Calculated properties

Formula  Space group  Case  Method  Remark  Result
clean (111) facet of Pt  -  reaction MoOF4 → MoF4* + O*, 1.07 nm² cell, gas at 10 Pa  transition-state theory on r2SCAN+rVV10  this method missed its lab check on sticking probabilities; its electronic state is in doubt; with estimated vibrations  Arrhenius activation energy at 250 °C, relative to the adsorbed state 1.12 eV; log10(A / s⁻¹) for the reaction from the adsorbed state at 250 °C 12.1; log10 of the rate constant from the adsorbed state in s⁻¹ at 250 °C 1.3; log10 of the reverse rate constant in s⁻¹ at 250 °C 6.0; base-10 logarithm of the per-site forward rate in s⁻¹ at 250 °C, assuming no reverse reaction -5.0
breaking of the silicon-silicon bond in SiH2(OH)-SiH3 (a molecular model of silicon) by the HF2⁻ ion in water  -  3 further explicit waters, etchant at 1 mol/L, associative path  ωB97M-V/C-PCM//B3LYP-D4  this method missed its lab check  largest free energy barrier at 25 °C measured from the reactants or any preceding minimum 59.2 kJ/mol; log10(k_Eyring/s⁻¹) per bond at 25 °C with 1 mol/L etchant 2.4
o-hafnium oxide  Pca2_1, #29  nitrogen-on-oxygen substitution complexed with an interstitial hydrogen atom, in its lowest form at each charge  HSE06 hybrid DFT  not checked against measurements  ε(+2/0) − E_VBM at ΔV/V = -1.5% (hydrostatic) 1.494 eV; ε(+2/0) − E_VBM at ΔV/V = +1.5% (hydrostatic) 1.584 eV; CTL (+2/0) referenced to the valence band edge, -2% in-plane biaxial strain on (001) 1.468 eV; CTL (+2/0) referenced to the valence band edge, +2% in-plane biaxial strain on (001) 1.604 eV; (+2/0) charge transition level above the VBM at -1% strain under uniaxial stress along [100] 1.531 eV; (+2/0) charge transition level above the VBM at +1% strain under uniaxial stress along [100] 1.545 eV
amorphous Si3N4 with 4.3 NH2 and 4.3 NH per 100 Å² of surface  -  reaction N-H* + Mo(NtBu)2(NMe2)2 → N-Mo(NtBu)2(NMe2)* + HNMe2 (Mo(NtBu)2(NMe2)2 = bis(tert-butylimido)bis(dimethylamido)molybdenum) at a full inhibitor layer of acetylacetone (enol) (bound by Hacac + NH2* → C5H7O2* + NH3; 3.4 per nm²), less one molecule per cell,, 1.16 nm² cell  optB88-vdW//r2SCAN+rVV10  not checked against measurements; from a constrained structure, not a true saddle; its edge-sharing tetrahedra may be unusually reactive; one patch of a glass that a learned potential made; the slab has a lower form  E_TS relative to the separated reactants 2.14 eV; inhibitor-induced shift in transition-state energy (inhibited minus uninhibited surface, each at its best site) 2.71 eV